Computed values

Calculations on La1 Li1 Te6 Ti2 (space group Cmc2$_1$) with r²SCAN yield a mass density of 5.32 g/cc, a formation energy with respect to competing phases of 112 meV/atom and a cohesion energy of 3.88 eV per atom. With r2SCAN+rVV10, we obtain for BaCu2GeTe4 (space group P3121) a mass density of 5.82 g/cc, a formation energy with respect to competing phases of 36 meV/atom and a cohesion energy of 3.65 eV per atom. With perturbation theory (r2SCAN+U), we obtain for Cs2 Ni1 O4 (space group Pnma) (temperature: 600, bands: hse06, carriers: holes, doping: 19) an ion-clamped dielectric constant passed to AMSET of 3.6. Calculations on F1 K5 O27 V10 (space group Pm) (gap: HSE06, wavelength: 589, thickness: 500) with r2SCAN with independent particles and HSE06's gap, at 589 nm yield a refractive index at 589 nm (for photon energies below the direct gap) of 2.10 and a double refraction at 589 nm (if that is longer than the direct-gap wavelength) of 0.145. Calculations on the Cu5 Hg1 Se4 Sn2 Te4 (112) surface (space group P$\bar{4}$2m) with r²SCAN yield a surface energy per unit area of 0.37 J m⁻². Calculations on Cu2Ag6Zn3Si2 (space group Pmma) with r2SCAN, Reuss's bound at 300 K yield a B$_R$ (300 K, r2SCAN) of 94.8 GPa. With GW (G0W0@r2SCAN), we obtain for Al1 Mg1 P3 Si1 (space group Cc) a calculated energy gap of 2.33 eV. With r2SCAN+U, we obtain for Cu2 Mo1 O4 (space group C2/c) a bulk modulus B of 64 GPa. With DD-r2SCANH with spin-orbit coupling, we obtain for Ge1 Pb2 S4 (space group P2$_1$) a calculated energy gap of 2.27 eV. Experiment gives Ge1 Pb2 S4 (α, monoclinic, P21/c) a band gap of 2.29 eV. With r²SCAN, we obtain for the Ga1 Li2 Zn1 (111) surface (space group F$\bar{4}$3m) a surface energy per unit area of 0.70 J m⁻². Calculations on B3 Be1 Ni4 W4 (space group Pm) with r²SCAN yield a shear modulus μ of 178 GPa and a modulus of elasticity in tension of 450 GPa. With Boltzmann equation in PET-MAD, on a structure that the potential relaxed and DFT didn't, we obtain for Al1 N1 O1 Zn1 (space group Pmc2$_1$) (temperature: 300, grain: 20) a direction-averaged κ$_L$ for 20 nm grains at 300 K from the phonon BTE with an MLIP of 6.67 W/mK.